Computed values

Calculations on a C vacancy with 3 N in place of 3 Si beside it near the interface of SiO2 on the polar faces of 4H-SiC (3.8 Å into the 4H-SiC from interface 1, the Si face, (0001), of 4H-SiC against SiO2) with HSE06 (remark: one site in one model; a broken-symmetry spin state; this method missed its lab check) yield a C-13 isotropic hyperfine constant (A<sub>iso</sub>) on the maximum-spin atom, charge state -2 of 145.6 MHz.